Computed values

formula  symmetry  case  method  remark  work function φ [eV]
(11-20) IrRhNi2Al4 surface  R-3m  4.2 Å thick film  vdW-DF2  -  5.00
TiRu2Ni3Al4  -  (110) slab, thickness ≈ 8 Å, Pt substituted for the outermost Al  MS-PBEl  -  4.97
MnFeB3  Cmcm  (001) surface, 8.8 Å film  r2SCAN+rVV10  -  5.24
(110) IrRhIn2 surface  Fm-3m  6.8 Å thick film  r2SCAN+SOC  -  4.74
CaC12  P6/mmm  nanosheet, N = 3 layers  SCAN+rVV10  -  3.53
Nb2WS4Se2  Cm  sheet, 1 layer  BEEF-vdW  doubtful  6.18
(10-11) Ca4Ag2Ga surface  R-3m  8.8 Å thick film  DFT-r2SCAN  -  2.71
CrPd5Au6  Immm  (001) surface, 17.9 Å film  DFT-PBEsol  not the ground state  5.29
(101) Hf3Si2 surface  P4/mbm  4.8 Å thick film  GAM  -  3.65
Co2Si  Pnma  (110) surface, 5.8 Å film  DFT-PBEsol  -  4.86
(100) YRu2GeSi surface  I4mm  4.2 Å thick film  DFT-r2SCAN  -  4.40
YAu2In  -  (110) slab, thickness ≈ 7 Å  DFT-PBEsol  -  3.90
(101) Ti4CoGe3 surface  I4/mcm  11.0 Å thick film  DFT-HSE06  -  3.98
HfTiVSe6  -  neutral Se vacancy (next to 2 Hf and 1 Ti) in a sheet, 27-atom cell  DFT-PBEsol  doubtful  5.13
(110) MnNiSn surface  F-43m  4.1 Å thick film  DFT (LDA)  -  4.27
PuRu  Pm-3m  (110) surface, 11.7 Å film  DFT-PBEsol  doubtful  3.20
(010) PdAu6In2 surface  C2/m  4.1 Å thick film  DFT-HSE06  doubtful: the cells may differ in a second way, such as a distortion that only some of them made, so their differences needn't come from the stated change  4.39
SrCa4Au2  -  (001) slab, ~8 Å thick, indexed on the ordered crystal's axes  DFT-PBEsol  -  2.60
(100) Ta5Co surface  C2/m  4.8 Å thick film  DFT-PBEsol  -  3.93
(10-10) Sc4RhInGa2 surface  R-3m  5.5 Å thick film  DFT-r2SCAN  -  3.52
(110) Ag3CuAl2 surface  P4mm  6.4 Å thick film  HSEsol  -  4.36
(11-20) SrPdP surface  P-6m2  6.1 Å thick film  DFT-PBEsol  -  3.42
BaMg  -  (101) slab, thickness ≈ 12 Å, La substituted for the outermost Ba  vdW-DF-cx  -  3.35
(100) Pt2Cu surface  Cmcm  3.8 Å thick film  DFT-r2SCAN  -  5.19